Task: estimate the LDA result for B2 W0.5Mo0.5.
Answer: bulk modulus 315 GPa

Task: estimate the PBEsol result for α-LiGaO2 (space group No. 166).
Answer: bulk modulus 134 GPa

Q: What does PET-OMAD-S (machine-learned potential) give for Li2AuGe (space group No. 216)?
A: The bulk modulus is 70 GPa.

Q: What does PBEsol give for AlBP2 (space group No. 160)?
A: The bulk modulus is 108 GPa.